DFT results

Calculations on the (001) face of α-cristobalite SiO₂ (7.0 Å thick film) with HSE06@PBE yield a CBM depth below vacuum of 3.98 eV. In the lab, SiO2 (phase not stated) shows an electron affinity of 0.9 eV. With HSE03, we obtain for Mg₄CdZnO₆ (space group P3̄m1, no. 164) a calculated widest gap in the density of states around EF of 3.578 eV and a calculated energy gap between occupied and unoccupied states of 3.578 eV. With HSE06@PBE, we obtain for the (100) face of In₂AlAs₃ (space group I4̄m2, no. 119) (10.5 Å thick film) a CBM depth below vacuum of 3.89 eV. Calculations on a neutral oxygen-site vacancy (VO) in rutile GeO₂ (space group P4₂/mnm, no. 136) (in the germanium-rich limit, using a cell of 24 atoms) with PBEsol yield a formation energy of 2.04 eV. With optB88-vdW, we obtain for the (010) face of ordered Sc₀.₇₅Al₀.₂₅N (space group C2/m, no. 12) (4.6 Å thick film) an ionization potential (IP) of 3.52 eV. With PET-MAD-S 1.6 (machine-learned potential), we obtain for the (100) surface of TaNbAsP (space group Imm2) (6.7 Å film) a surface energy per unit area of 2.49 J/m2. Calculations on arsenic at the tin position (AsSn) in SnGe₅ (space group C2/m, no. 12) (doped with 25% arsenic) with LDA yield a DOS near EF (about ±0.4 eV) of 0.126 states/eV per atom. Calculations on the (010) face of WRuO₄ (space group Cmmm, no. 65) (13.7 Å thick film) with vdW-DF-C09 yield a vacuum work function of 5.38 eV. With LDA, we obtain for NbCrAlC (space group P6₃mc, no. 186) a DOS near EF (about ±0.4 eV) of 0.583 states/eV per atom. With WC, we obtain for the (112̄0) face of SnSi₄C₃Ge₂ (space group R3m, no. 160) (3.5 Å thick film) a CBM depth below vacuum of 4.04 eV. Calculations on phosphorus at the oxygen position (PO) (site 2 of 4) in HfZrTi₂O₈ (space group Cmm2, no. 35) (doped with 12.5% phosphorus) with PBEsol yield a length of lattice vector a of 6.529 Å, a cell length b of 7.926 Å, a lattice constant c of 6.230 Å, an average distance from the impurity site to the 3 nearest atoms of 2.563 Å and a relative change in volume per atom of 16.92 %. Calculations on the (110) face of CoTi (space group Pm3̄m, no. 221) (12.5 Å thick film) with r2SCAN (remark: doubtful) yield a DOS near EF (about ±0.2 eV) of 0.920 states/eV per atom. Calculations on Nb₄N₃ (space group Fmmm, no. 69) with PBEsol yield a DOS near EF (about ±0.4 eV) of 0.383 states/eV per atom. Calculations on antifluorite Be2B (space group Fm-3m) with PBEsol yield a DOS near EF (about ±0.2 eV) of 0.248 states/eV per atom and a mean magnitude of the group velocity on the Fermi surface of 9.627 10⁵ m/s. Calculations on the (110) face of 3C-SiC (space group F4̄3m, no. 216) (6.2 Å film with H-terminated surfaces) with r2SCAN yield an ionization potential (IP) of 5.35 eV. With GFN1-xTB (tight binding), we obtain for CSi₃ (space group R3m, no. 160) a DOS near EF (about ±0.4 eV) of 0.116 states/eV per atom. With PBEsol, we obtain for Ag₃Cd (space group P6₃/mmc, no. 194) (remark: doubtful) a DOS near EF (about ±0.4 eV) of 0.338 states/eV per atom. With HSE06@PBE, we obtain for MgTaNbO₆ (space group P4̄2₁m, no. 113) a calculated band gap Eg of 4.38 eV. Calculations on the (110) face of BaWO₄ (space group I4₁/amd, no. 141) (8.5 Å thick film) with PBE yield a CBM depth below vacuum of 2.40 eV. With PBE, we obtain for the (010) surface of Cd4S3Se (space group Cm) (4.2 Å film) an ionization potential (IP) of 6.08 eV. With PBE+D4, we obtain for the (112̄0) face of Ga₂AlAs₃ (space group P3m1, no. 156) (6.1 Å thick film) a calculated band gap Eg of 0.36 eV. With PBEsol, we obtain for the (0001) surface of Ti (space group P6/mmm) (14.9 Å film) a DOS near EF (about ±0.2 eV) of 0.992 states/eV per atom. Calculations on the (110) face of cubic CdTe (11.7 Å thick film) with PET-OMAD-S+D3(BJ) (machine-learned potential) yield a surface energy per unit area of 0.48 J/m2. Calculations on Br substituting for Te in PtTe (space group R-3m) (1 in 14) with LDA (remark: doubtful: it includes the strain energy of another functional's geometry) yield a substitution energy E_sub of -0.16 eV. Calculations on a neutral Ga vacancy in GaAl2 (space group C2/m) (36-atom cell, Ga-rich) with PBEsol yield a formation energy of 0.50 eV. Calculations on the (001) surface of TiTa2N3 (space group I4/mmm) (19.5 Å film) with vdW-DF-cx yield a DOS near EF (about ±0.2 eV) of 0.421 states/eV per atom. With PET-OMat-S (machine-learned potential), we obtain for the (110) face of zinc-blende CdS (space group F4̄3m, no. 216) (8.4 Å thick film) a surface energy per unit area of 0.35 J/m2. With r²SCAN+D4, we obtain for the (112̄0) face of wurtzite AlN (4.7 Å thick film) a CBM depth below vacuum of 2.91 eV. Measurements on AlN (P63mc) find an electron affinity of 1.9 eV. With PBE, we obtain for InSi₂TaO₈ (space group I4̄m2, no. 119) a length of lattice vector a of 6.596 Å and a lattice constant c of 6.020 Å. Calculations on the (100) face of ordered TiSi₀.₅Ge₁.₅ (space group C2, no. 5) (8.7 Å thick film) with PBE yield an average nearest-neighbor distance of 2.577 Å, a distance between the top and bottom atomic planes of the slab of 7.016 Å and a min. internuclear distance of 2.540 Å. Calculations on the (11-20) surface of GaAl3Sb4 (space group R3m) (11.0 Å film) with PBE yield an average nearest-neighbor distance of 2.681 Å, a distance between the top and bottom atomic planes of the slab of 9.347 Å and a min. internuclear distance of 2.659 Å. Calculations on the (112̄0) face of GaAlNAs (space group R3m, no. 160) (5.4 Å thick film) with PBEsol yield an ionization potential (IP) of 5.03 eV.